DFT results

compound  space group  system  theory  remark  reduction of the lattice thermal conductivity at 300 K [%]  added thermal resistivity at 300 K [m K/kW]
4H-silicon carbide  P63mc, #186  Y_Si, 4H phase, silicon k position, q = -1, 1×10²⁶ defects/m³, orientation-averaged, no scattering by free electrons or holes  r²SCAN + T-matrix and Boltzmann transport  this method missed its lab check on dopants that give free carriers; the defect's scattering is probably a little low  63  4.0